First-principles data

Calculations on an O atom (bonded to 1 In and 3 Zn; 3.91 Å from the defect) at interstitial H (charge -1; as a hydroxyl; nearest metals Zn at 2.2 Å, Zn at 2.3 Å, Ga at 2.4 Å, In at 2.7 Å and In at 3.0 Å) in amorphous InGaZnO4 with r2SCAN meta-GGA (remark: not checked against measurements; a learned potential made the glass; it may ionize in a larger cell; metals trap two of the electrons, and in HSE06 such forms are almost never as stable as charge +1; includes a lasting rearrangement of the glass; without the cell's charged background, about 0.2 eV higher per unit of positive charge; with the core hole its sign may differ) yield an initial-state O 1s core-level binding energy shift relative to the O average in the defect-free film of 0.17 eV and an O 1s binding energy shift in the initial-state approximation, relative to the same atom without the defect of -0.44 eV. Calculations on Si2H6 adsorbed on non-crystalline SiO2 with 4.1 surface OH groups per square nanometer (surface cell area 1.45 nm²) with rev-vdW-DF2//r²SCAN+rVV10 (remark: not checked against measurements; one patch of a glass that a learned potential made; the slab has a lower form) yield an adsorption energy for molecular (undissociated) adsorption, negative if favourable of -0.51 eV.